crystal & space group & measured & theory & result \\
\hline
CsAu & I41md & CsAu (CsCl type, Pm-3m): density 7.065 g/cm³ & r2SCAN & crystal density 5.89 g/cm^3; E$_{coh}$ per atom 2.33 eV/atom \\
Cu2 Mg3 O5 & C2 & - & r2SCAN+U & formation enthalpy -2.12 eV/atom \\